According to DFT (PBEsol), Sc6Ni16Si7 G-phase has a fully quasi-harmonic average linear thermal expansivity at 300 K using the PBEsol functional of 11.1 ppm/°C and a fraction of the positive thermal expansion canceled by negative-Grüneisen modes at 300 K (PBEsol) of 0.0 %.

At the derived from G0W0 with the Bethe-Salpeter equation (from r2SCAN) level, CsScS2 in #122 shows a theoretical absolute difference between the optical band gap and 4.4 eV of 0.31 eV.

At the DFT (PBE) level, SrCa2Bi2 in #164 shows a magnetic moment of 0.00 μB/atom.

According to r2SCAN+rVV10, Rb2PdSb2 in Cmcm has a crystallographic density Dx of 4.99 g/cc, an E_compound − E_competing phases of -36 meV/atom and a cohesive energy of 2.91 eV atom⁻¹.

At the r2SCAN+U level, BeMnF4 in I41/a shows a theoretical band gap of 5.22 eV.

According to r2SCAN+rVV10, lutetium oxyiodide in #62 has a shear modulus of 20 GPa and a Young's modulus E of 53 GPa.

According to DFT (PBE), Mn4B3C in #38 has a formation energy from the elements of -0.27 eV atom⁻¹.

According to r2SCAN+rVV10, HgIBr in Cmc21 has a formation energy from the elements of -0.43 eV atom⁻¹.